Calculated properties

- MgYNO (Pmc21): r2SCAN meta-GGA formation energy -2.3 eV/atom
- LaYP2 (P4/mmm): HSE06 hybrid DFT formation energy -1.8 eV/atom